- CrB3 (R-3m): LDA formation energy -0.30 eV/atom